CuZr$_{2}$ (space group No. 139), (110)-oriented surface, 9.0 Å slab by GGA-PBEsol -> specific surface energy 1.93 J/m2
LaLuO$_{3}$ (space group No. 148) by SCAN (remark: doubtful: it includes the strain energy of another functional's geometry) -> ΔH$_{f}$ -3.79 eV/atom